First-principles data

When the sodium manganese selenide NaMnSe₂ [Pm] is calculated with DFT-HSE06, the theoretical band-gap energy is 0.75 eV.
We ran DFT-PBE on the lithium lanthanum telluride LiLaTe [P6₃/mmc] and found that its mass density is 5.96 g/cm3, its energy above the convex hull of competing phases is 27 meV/atom, its cohesive energy of the solid is 3.79 eV atom⁻¹ and its density of states at the Fermi level is 0.44 per eV per atom.
We ran r²SCAN+U on Cs3NiGeO5 [Cm] and found that its E_f is -1.60 eV atom⁻¹.
When KIF₄ [P4/mbm] is calculated with PBE0, the theoretical lowest direct bandgap is 5.33 eV, the mass density is 3.34 g/cm3 and the energy above the convex hull of competing phases is 8 meV/atom.
When Mn2O2(SO4) [P-42m] is calculated with DFT-PBE, the magnetic moment is 0.00 μB per atom.
Experiment gives Ta2C (hexagonal close-packed) a density of 15.22 g/cm³ (x-ray). Experiment gives Ta2C (hexagonal) a cohesive energy of 8.58 eV per atom (atomization energy from thermochemical data at 298 K). When the tantalum carbide Ta₂C [Pnnm] (non-spin-polarized) is calculated with DFT-PBE, the mass density is 14.87 g/cm3, the cohesive energy of the solid is 8.62 eV atom⁻¹ and the density of states at the Fermi level is 0.27 per eV per atom.
We ran DFT-r2SCAN on the terbium copper germanide TbCuGe [P6̄m2] (remark: 4f moments left out) and found that its magnetic moment is 0.00 μB per atom.
We ran r²SCAN+U on the iron scandium niobium oxide Fe₂ScNbO₆ [P1] and found that its mass density is 5.06 g/cm3 and its energy above the convex hull of competing phases is 22 meV/atom.
When the scandium titanium iron silicide ScTiFe₂Si₂ [Pmn2₁] is calculated with DFT-PBE, the E_f is -0.69 eV atom⁻¹.
When Mn₃FeSiAs [Pmm2] is calculated with DFT-r2SCAN, the magnetic moment is 0.89 μB per atom.
We ran DFT-r2SCAN on the chromium zirconium sulfide CrZrS₂ [P3̄m1] and found that its average volume per atom is 17.1 Å3/atom.
As measured, Cu2CoGeS4 (I-42m) has a density of 4.37 g/cm³ (tetragonal, X-ray density). We ran DFT-r2SCAN on Cu2CoGeS4 [I-42m] and found that its mass density is 4.43 g/cm3, its energy above the convex hull of competing phases is -6 meV/atom and its cohesive energy of the solid is 3.98 eV atom⁻¹.
When Li2MnF5 [C2/c] is calculated with DFT-r2SCAN, the magnetic moment is 0.00 μB per atom.
We ran r²SCAN+rVV10 on BaAg2Ge2 [I4/mmm] and found that its mass density is 7.33 g/cm3, its energy above the convex hull of competing phases is 13 meV/atom, its cohesive energy of the solid is 3.71 eV atom⁻¹ and its density of states at the Fermi level is 0.34 per eV per atom.
When Mg₄AlSbTe₄ [P3m1] is calculated with DFT-r2SCAN, the E_f is -0.87 eV atom⁻¹.
We ran r²SCAN+rVV10 on Ba2SnOS3 [Ama2] and found that its mass density is 4.47 g/cm3 and its cohesive energy of the solid is 4.82 eV atom⁻¹.
When BaZn(CO3)F2 [P63/m] (no spin) is calculated with r²SCAN+rVV10, the theoretical lowest direct bandgap is 5.81 eV.
When the radium copper manganese oxide RaCuMn₂O₆ [Cm] is calculated with DFT-r2SCAN, the maximum on-site magnetic moment is 2.49 Bohr magnetons, the saturation magnetization is 0.00 T and the energetic preference for ferromagnetism over the lowest-lying alternative ordering is -16 meV per magnetic atom.
When the actinium copper iron oxide Ac₂CuFeO₆ [R3̄] is calculated with DFT-HSE06, the HSE06 band gap is 1.12 eV.
When BiSbS3 [Pnma] is calculated with r²SCAN+D3, the mass density is 5.73 g/cm3 and the energy above the convex hull of competing phases is 2 meV/atom.
We ran DFT-r2SCAN on MgCd₂In₂ intermetallic [I4/mmm] and found that its E_f is -0.03 eV atom⁻¹.
We ran DFT-r2SCAN on NaYTc2O6 [P21/m] and found that its magnetic moment is 0.00 μB per atom.
When the strontium mercury oxide SrHgO₂ [R3̄m] is calculated with DFT-r2SCAN, the rigidity modulus is 14 GPa and the tensile modulus is 39 GPa.
When the lithium ruthenium fluoride LiRuF₆ [P3̄1c] is calculated with DFT-r2SCAN, the maximum on-site magnetic moment is 1.62 Bohr magnetons, the saturation magnetization is 0.00 T and the energetic preference for ferromagnetism over the lowest-lying alternative ordering is -5 meV per magnetic atom.